With RPBE, we obtain for the InTi₃N₂ (101̄0) surface (P6₃/mmc, hexagonal) an adsorption energy of H by RPBE of -0.37 eV, an adsorption energy of OH by RPBE of -1.302 eV and an adsorption energy of H less that of OH by RPBE of 0.93 eV.